When a (0001) slab of hcp copper (10.3 Å thick) is calculated with GGA-PBE, the E$_{vac}$ − E$_{F}$ is 4.4 eV. Measurements on Cu (phase not stated) find a work function of 4.65 eV (clean surface in vacuum).

When the (110) surface of MoFePtNi (P4mm) (3.8 Å film) is calculated with GGA-PBE, the E$_{vac}$ − E$_{F}$ is 4.7 eV.

When Sb substituting for Se (site 3 of 5) in a sheet of Sn3SSe5 (1 in 15) is calculated with WC (remark: doubtful), the E$_{vac}$ − E$_{F}$ is 5.3 eV.

We ran GGA-PBE on the (100) surface of IrPtO4 (P-421m) (6.9 Å film) and found that its E$_{vac}$ − E$_{F}$ is 6.6 eV.

We ran LAK on a (010) slab of NiRuSi$_{2}$ (Pmn2$_{1}$, No. 31) (16.4 Å thick) and found that its E$_{vac}$ − E$_{F}$ is 4.6 eV.

We ran GGA-PBE on a thin (010)-oriented layer of SrBa (~13 Å slab cut parallel to the {110} planes of the cubic parent structure) and found that its E$_{vac}$ − E$_{F}$ is 2.6 eV.

When a (111) slab of CuTa$_{3}$ (Pm$\bar{3}$m, No. 221) (9.3 Å thick) is calculated with GGA-PBEsol, the E$_{vac}$ − E$_{F}$ is 4.7 eV.

We ran GGA-PBE on a (001) slab of K2NiF4-type VSr$_{2}$O$_{4}$ (6.4 Å thick) and found that its E$_{vac}$ − E$_{F}$ is 1.8 eV.

We ran WC on a (100) slab of dinickel boride (I4/mcm, No. 140) (4.9 Å thick) and found that its E$_{vac}$ − E$_{F}$ is 4.4 eV.

We ran PW91 on a (010) slab of PdPtGe$_{2}$ (Pmn2$_{1}$, No. 31) (11.4 Å thick) and found that its E$_{vac}$ − E$_{F}$ is 4.6 eV.

When a (110) film of NaYAgIn (about 8 Å thick, with Cd for the outermost In) is calculated with GGA-PBE, the E$_{vac}$ − E$_{F}$ is 3.2 eV.

When the (11-20) surface of AuCoAs2 (P-3m1) (7.7 Å film) is calculated with GGA-PBE, the E$_{vac}$ − E$_{F}$ is 4.9 eV.

We ran LDA on a (110) slab of CuAu-type PtNi (9.6 Å thick) and found that its E$_{vac}$ − E$_{F}$ is 5.7 eV.

When a thin (100)-oriented layer of tin (roughly 12 Å in thickness, outermost Sn sites occupied by Sb) is calculated with GGA-PBEsol, the E$_{vac}$ − E$_{F}$ is 4.3 eV.

When a thin (001)-oriented layer of Cu$_{5}$Au (~13 Å slab cut parallel to the {111} planes of the cubic parent structure) is calculated with GGA-PBE, the E$_{vac}$ − E$_{F}$ is 4.8 eV.

We ran GGA-PBE on a (010) slab of Nb$_{6}$AsP$_{5}$ (Imm2, No. 44) (15.1 Å thick) and found that its E$_{vac}$ − E$_{F}$ is 4.7 eV.